Computed values

* S1 Sb2 Se1 Te1, neutral Se-on-S antisite defect (SeS) (site 2 of 2) in a sheet, 20-site supercell: LDA ionization potential 5.3 eV
* Ir1 K1 Se2 [R-3m, No. 166], (11-20) slab, 11.6 Å thick: N12-SX ionization potential 3.8 eV